Simulation summary

SnYZr (I4/mmm) by r2SCAN meta-GGA → maximum local moment m_max 0.67 μB, saturation magnetization 0.22 T, abs(P(E_F)) 12 %, energy advantage of parallel spin alignment over the best alternative arrangement 34 meV per magnetic atom
LiSb2Te4 (R-3m) by r2SCAN+rVV10 → incompressibility 33 GPa